DFT results

hydroxylated monoclinic HfO2(-111), with 2.3 terminal OH and 2.3 bridging OH per nm², band of the antisymmetric C-F stretch of CF bonded to C and two F (mixed with the skeletal bend at C bonded to C and three F; the lower in wavenumber of 2 such; one mode per cell) at the reacting site after the step OH* + CF3COOH → O2CCF3* + H2O, 1.3 nm² cell
functional: DFT (PBEsol)
remark: such values missed their lab check in r2SCAN+rVV10; the product may have lower forms
harmonic wavenumber: 1111 cm⁻¹

α-cristobalite SiO2(101) with a single-silanol density of 4.9 nm⁻², band of the O-H stretch of hydrogen-bonded OH bonded to Si (the lower in wavenumber of 2 such; one mode per cell) at the reacting site before the step O-Hf(C5H5)(NMe2)2* → O-HfH(C5H5)(NMe2)* + MeN=CH2 (earlier: HfCp(NMe2)3 binds at O-H and loses NMe2 as HNMe2), 1.6 nm² cell
functional: r2SCAN+rVV10
remark: such values missed their lab check in r2SCAN+rVV10
harmonic wavenumber: 2596 cm⁻¹
harmonic band position after H → D exchange: 1914 cm⁻¹

Si(110):H, band of the Si-H stretch of SiH bonded to Ge and two Si (one mode per cell) at the reacting site before the step H* + H* → H2(g) (at two bonded surface atoms (Ge-H and Ge-H)), 1.3 nm² cell
functional: r2SCAN+rVV10
harmonic wavenumber: 2151 cm⁻¹
fundamental frequency in the Morse oscillator model: 2071 cm⁻¹
harmonic band position after H → D exchange: 1547 cm⁻¹

beta-silicon nitride, carbon at the silicon position complexed with carbon at the silicon position, charge -4, C1 but nearly Cs symmetry, local vibrational mode: the 3rd highest of 5 found about its light atoms
functional: PBEsol at r2SCAN's lattice
remark: the structure may be metastable in r2SCAN; further local modes may be missing; may lie within the host's longitudinal optical band
harmonic wavenumber: 1183 cm⁻¹